1. monoclinic ZrO<sub>2</sub> (P2<sub>1</sub>/c), N–Sr defect pair (N<sub>O</sub>–Sr<sub>Zr</sub>), charge +2, spin 1/2, on the O site with 3 Zr at a mean 2.09 Å, about C1 symmetry, nucleus: Sr with 7 O at 2.28 to 3.05 Å, part of the defect, 3.39 Å from the atom with the most spin: PBEsol on HSE06 geometries (remark: the isotropic part lacks core polarization) isotropic ⁸⁷Sr hyperfine coupling constant -0.66 MHz, b(⁸⁷Sr) (hyperfine convention A∥ = a + 2b) -0.18 MHz